DFT results

When W4Se5Te3 (P3m1) (-1.5% uniaxial strain along [1-100], other dimensions held) is calculated with PBE+D3(BJ) (remark: doubtful), the electron effective mass is 0.43 m_e.
When defect chalcopyrite cadmium thioaluminate (under biaxial strain of +2.4% in the (110) plane, other dimensions fixed) is calculated with DFT-r2SCAN, the electron effective mass is 0.28 m_e.
When In2GaAlO6 (Cm) (-0.8% uniaxial strain along [010]) is calculated with DFT-PBE, the electron effective mass is 0.23 m_e.
When SnGeS4 (#156) is calculated with DFT-PBE, the electron effective mass is 0.39 m_e.
We ran DFT (LDA) on Zn6SSe5 (#156) and found that its electron effective mass is 0.12 m_e.
When the barium calcium hafnium oxide BaCaHf2O6 (#99) is calculated with SCAN, the electron effective mass is 0.57 m_e.
We ran LAK on hafnium germanate (#166) and found that its electron effective mass is 0.40 m_e.
When the calcium strontium tin fluoride Ca2SrSnF8 (#99) is calculated with DFT (LDA), the electron effective mass is 1.28 m_e.
When Zn2HfSiO6 (R3) (at 4 GPa) is calculated with DFT-r2SCAN, the electron effective mass is 0.38 m_e.
We ran DFT-PBEsol on Sn3SiO8 (#148) and found that its electron effective mass is 0.17 m_e.
When the sodium niobium sulfide NaNbS2 (#194) is calculated with DFT-PBEsol, the electron effective mass is 0.57 m_e.
When the indium gallium aluminum nitride InGaAl2N4 (#6) ((010) in-plane biaxial strain of +2.25%) is calculated with DFT-PBE, the electron effective mass is 0.18 m_e.
When the lead hafnium titanium oxide Pb2HfTiO6 (#99) is calculated with DFT-PBEsol (remark: doubtful), the electron effective mass is 0.87 m_e.
We ran LAK on the yttrium lanthanum aluminum oxide YLaAl2O6 (#14) (fixed YLuAl2O6 cell) and found that its electron effective mass is 0.59 m_e.
When Cs2Pb2Cl3Br3 (#115) is calculated with optB88-vdW, the electron effective mass is 0.23 m_e.
We ran DFT-PBE on the scandium indium nitride ScInN2 (#166) (remark: doubtful) and found that its electron effective mass is 0.21 m_e.
When ZnCdSSe (#6) (under uniaxial strain of +1% in the [010] direction) is calculated with DFT-PBE, the electron effective mass is 0.10 m_e.
When LiCH3S3 (Pna21) is calculated with PBE+D3(BJ) (remark: doubtful), the electron effective mass is 6.59 m_e.
We ran optB88-vdW on the scandium indium aluminum nitride Sc2InAl2N5 (#139) (under uniaxial strain of +2% in the [001] direction) and found that its electron effective mass is 0.28 m_e.
When B4N3P (#8) ((001) in-plane biaxial strain of +1.5%) is calculated with DFT-PBE, the electron effective mass is 0.44 m_e.
When the copper indium gallium oxide Cu2InGaO4 (#164) is calculated with PBEsol+U, the electron effective mass is 0.39 m_e.
We ran PBEsol+U on barium aluminum niobate (#123) (remark: doubtful: the gap is so narrow that the bands may be inverted) and found that its electron effective mass is 0.39 m_e.
We ran PBE+D3(BJ) on the zirconium platinum sulfide ZrPtS4 (#10) and found that its electron effective mass is 0.42 m_e.
When wurtz-stannite MgCu2SiSe4 (-4.5% strain along the [100] axis, no transverse cell relaxation) is calculated with DFT-r2SCAN, the electron effective mass is 0.18 m_e.
We ran DFT-PBE on sodium tetrafluoroaurate (#140) (under biaxial strain of +2% in the (110) plane, other dimensions fixed) (remark: doubtful) and found that its electron effective mass is 2.80 m_e.
When NaMgAlO3 (C2/c) is calculated with DFT-r2SCAN, the electron effective mass is 0.37 m_e.
We ran mBJ on the yttrium indium aluminum nitride YInAlN3 (#107) (fixed YInGaN3 cell) and found that its electron effective mass is 0.18 m_e.
When SrBaZr2O6 (Amm2) is calculated with vdW-DF-cx (remark: doubtful), the electron effective mass is 0.48 m_e.
When SnMgSiGeN4 (#8) ((001) in-plane biaxial strain of +1%) is calculated with mBJ, the electron effective mass is 0.73 m_e.
When the indium gallium sulfide InGaS3 (#8) ((010) in-plane biaxial strain of +0.75%) is calculated with DFT (LDA), the electron effective mass is 0.16 m_e.
We ran DFT-PBE on the lanthanum scandium indium oxide La2ScInO6 (#14) (sheared by +1.12% between the [010] and [001] axes) and found that its electron effective mass is 0.59 m_e.
When Ta2Re2S5Se3 (#6) is calculated with PBE+D3(BJ), the electron effective mass is 0.65 m_e.